Simulation summary

[HSE06] TaNiB (Cmcm), at 2 GPa: electronic density of states near the Fermi level (within about 0.2 eV) = 0.234 states/eV per atom
[HSE06] trigonal Sc3As2Se (P-3m1), at the lattice parameters of Sc3As2S: electronic density of states near the Fermi level (within about 0.2 eV) = 0.219 states/eV per atom
[PBEsol] tetragonal TiPd2 (I4/mmm), uniaxial [100] strain of -3%: electronic density of states near the Fermi level (within about 0.2 eV) = 0.590 states/eV per atom, Fermi velocity averaged over the Fermi surface = 3.610 10⁵ m/s, E_strained − E_unstrained = -5.585 meV/atom, uniaxial stress (+ tensile, − compressive) = 2.220 GPa
[PBEsol] tetragonal ordered GeS0.25Se0.25Te0.5 (P-4m2): electronic density of states near the Fermi level (within about 0.2 eV) = 0.319 states/eV per atom
[PBEsol] monoclinic NbRh2Al5 (Cm): electronic density of states near the Fermi level (within about 0.2 eV) = 0.329 states/eV per atom
[mBEEF] tetragonal Hf5RhRu4 (P4/mmm), biaxially strained by +2% in the (001) plane, cell otherwise fixed (remark: doubtful): electronic density of states near the Fermi level (within about 0.2 eV) = 0.349 states/eV per atom
[HSE06] monoclinic NbW4Mo (C2/m): electronic density of states near the Fermi level (within about 0.2 eV) = 0.304 states/eV per atom, Hill-averaged shear modulus G_H = 139.2 GPa, aggregate Young's modulus Y (VRH) = 361.2 GPa, Hill-averaged Poisson ratio = 0.298, speed of sound (longitudinal, polycrystalline) = 5.500 km/s, polycrystalline transverse sound velocity = 2.952 km/s
[r2SCAN] cubic Ru7Al (Fm-3m) (remark: doubtful): electronic density of states near the Fermi level (within about 0.2 eV) = 1.123 states/eV per atom
[PBEsol] hexagonal Fe3Ir (P63/mmc), -1.5% biaxial strain parallel to (0001): electronic density of states near the Fermi level (within about 0.2 eV) = 1.178 states/eV per atom, E_strained − E_unstrained = 12.15 meV/atom, mean in-plane stress (negative in compression) = -11.92 GPa
[r2SCAN+rVV10] orthorhombic V3InN (Cmcm): electronic density of states near the Fermi level (within about 0.2 eV) = 0.765 states/eV per atom
[vdW-DF3-opt2] tetragonal V5Ru3 (P4/mmm), biaxially strained by +2.25% in the (001) plane, cell otherwise fixed: electronic density of states near the Fermi level (within about 0.2 eV) = 1.186 states/eV per atom
[r2SCAN] orthorhombic WAu3 (Pmmn), uniaxial [010] strain of +1.5%: electronic density of states near the Fermi level (within about 0.2 eV) = 1.029 states/eV per atom, E_strained − E_unstrained = 1.221 meV/atom, uniaxial stress (+ tensile, − compressive) = 1.516 GPa
[LDA] tetragonal MoRh (P4/mmm), biaxially strained by -2.4% in the (001) plane, cell otherwise fixed: electronic density of states near the Fermi level (within about 0.2 eV) = 0.521 states/eV per atom, Fermi velocity averaged over the Fermi surface = 7.452 10⁵ m/s
[LDA] triclinic Au4Al5 (P-1): electronic density of states near the Fermi level (within about 0.2 eV) = 0.264 states/eV per atom
[PBEsol] rhombohedral HgZn4As3 (R-3m), at the lattice parameters of NaZn4As3: electronic density of states near the Fermi level (within about 0.2 eV) = 0.278 states/eV per atom
[r2SCAN] Fe4CoIn2 (R-3m), -0.75% uniaxial strain along [0001]: electronic density of states near the Fermi level (within about 0.2 eV) = 0.575 states/eV per atom, spin polarisation near the Fermi level = -40.32 %, largest atomic spin magnetic moment = 2.716 μB
[vdW-DF-C09] Ba2Rh2Zn (R-3m), +0.8% biaxial strain in the (10-10) plane: electronic density of states near the Fermi level (within about 0.2 eV) = 0.946 states/eV per atom
[r2SCAN] trigonal Al2Ga2N3As (P3m1), uniaxial [0001] strain of -1.2%: electronic density of states near the Fermi level (within about 0.2 eV) = 0.084 states/eV per atom, E_strained − E_unstrained = 1.492 meV/atom, uniaxial stress (+ tensile, − compressive) = -2.848 GPa
[LAK] orthorhombic RuRh (Pmma): electronic density of states near the Fermi level (within about 0.2 eV) = 1.104 states/eV per atom, Fermi velocity averaged over the Fermi surface = 4.132 10⁵ m/s
[PBEsol] tetragonal Pt2CoAl3 (P4/mmm): electronic density of states near the Fermi level (within about 0.2 eV) = 0.538 states/eV per atom
[WC] tetragonal ZnGa2GeO6 (P4/mmm): electronic density of states near the Fermi level (within about 0.2 eV) = 0.371 states/eV per atom
[vdW-DF3-opt1] Sc4ZrAg5 (P4/mmm): electronic density of states near the Fermi level (within about 0.2 eV) = 0.946 states/eV per atom
[r2SCAN+D3(BJ)] Y3RhAgPdGa3 (P-6), +0.75% uniaxial strain along [11-20]: electronic density of states near the Fermi level (within about 0.2 eV) = 0.739 states/eV per atom, E_strained − E_unstrained = 0.257 meV/atom, uniaxial stress (+ tensile, − compressive) = 0.520 GPa
[vdW-DF-cx] monoclinic WPtS3Se (Pm): electronic density of states near the Fermi level (within about 0.2 eV) = 0.398 states/eV per atom